First-principles data

With GGA-PBEsol, we obtain for Ta5Pb (space group Cmmm) a formation enthalpy of 0.15 eV/atom.
With evGW0@r2SCAN, we obtain for PbP2O6 (space group C2/m) a theoretical VBM–CBM gap of 6.46 eV.
With HSE, we obtain for tI16-B2CO (at 5 GPa) a theoretical VBM–CBM gap of 4.24 eV.
Calculations on WCu5 (space group P-62m) (on the lattice of WRu5) with HSE yield a theoretical VBM–CBM gap of 0.00 eV.
With TASK, we obtain for TlZnF3 (space group Pm-3m) an electron band mass of 0.56 mₑ.
Calculations on RbCdClBr2 (space group P21/m) with r²SCAN yield a minimum first-shell distance around Br of 2.794 Å and a longest Br–neighbour distance in the first coordination sphere of 2.923 Å.
As measured, WS2 (3R, R3m) at ambient pressure has an optical gap of 2.07 eV. With HSE06+D3(BJ), we obtain for rhombohedral tungsten disulfide (at 1 GPa) a theoretical VBM–CBM gap of 1.28 eV.
Calculations on BiY3Se6 (space group Pm) with HSE06+D3(BJ) yield a formation enthalpy of -1.71 eV/atom.
Calculations on ordered Ga0.75Al0.25P0.75As0.25 (space group Amm2) with r2SCAN+SOC yield a formation enthalpy of -0.55 eV/atom.
With rVV10, we obtain for CoRh3S8 (space group R-3m) a theoretical VBM–CBM gap of 0.00 eV.
With GGA-PBEsol, we obtain for ordered In0.5Ga0.5Se (space group Pmn2_1) a mean atomic volume of 23.6 Å3/atom.
Calculations on KAuSe2 (space group P4/mbm) (-3% biaxial strain in the (100) plane) with PET-MAD-S 1.6 (machine-learned potential) yield a strain energy of 10.45 meV atom⁻¹ and an average of the two in-plane principal stresses (tension taken as positive) of -2.032 GPa.
With LDA, we obtain for ordered BaHf0.5Zr0.5N2 (space group I-4) an average high-frequency dielectric constant of 6.688, a directionally averaged long-wavelength refractive index of 2.586 and a Δn (n_e − n_o) of -0.125.
With PBEsol+DMFT, we obtain for CoIrNi4Cu2 (space group I4/mmm) a largest persistent d-electron local moment in the paramagnet of 0.911 μ_B, a maximum equal-time d-shell moment of 1.657 μ_B and a mass enhancement m*/m of 1.847.
Calculations on Rb2TlNO4 (space group Imm2) with GGA-PBEsol (remark: doubtful) yield a hole effective mass m_h* harmonically averaged over directions of 2.175 mₑ.
Calculations on ZnAl2SnO6 (space group P-3m1) (biaxially strained by +0.8% in the (0001) plane) with MACE-MPA-0+D3(BJ) (machine-learned potential) yield a mean atomic volume of 11.2 Å3/atom.